DFT results

[PBEsol] Ag2In5 intermetallic (C2/m, No. 12): volume per atom = 22.4 A^3/atom
[r2SCAN] AsP2SbY4 (Imma, No. 74), Imma ordering, 46% unlike pairs: volume per atom = 25.0 A^3/atom
[PBEsol] YB6 (Pm-3m), +2% uniaxial strain along [111]: volume per atom = 9.7 A^3/atom
[MACE-MPA-0 (machine-learned potential)] C5HfTa2TiV (Pm, No. 6), ε_biax = +0.8% in the (001) plane: volume per atom = 11.0 A^3/atom
[PET-OMat-S (machine-learned potential)] AsBiSb6 (R3m, No. 160): volume per atom = 32.2 A^3/atom
[PBEsol] Co2Ru4Ni6Cu3 intermetallic (C2/m, No. 12), uniaxial strain ∥ [010]: -1.5%: volume per atom = 11.4 A^3/atom
[PBEsol] LaMnNP (P4/nmm, No. 129), ε_biax = +3% in the (001) plane: volume per atom = 14.9 A^3/atom
[BEEF-vdW] Ag2CuO4P (P1, No. 1), uniaxial strain ∥ [001]: -1.6%: volume per atom = 13.7 A^3/atom
[HSE12s] Sc4PtCo2Ga (R-3m) (remark: doubtful): volume per atom = 17.8 A^3/atom
[r2SCAN] barium magnesium oxide (BaMg2O3) (Immm, No. 71): volume per atom = 13.2 A^3/atom
[MACE-MPA-0 (machine-learned potential)] magnesium cadmium zinc oxide (Mg2CdZn4O7) (R3m, No. 160): volume per atom = 12.9 A^3/atom
[ADP (force field)] TaCu2 (Fd-3m), +1.6% biaxial strain in the (110) plane: volume per atom = 14.5 A^3/atom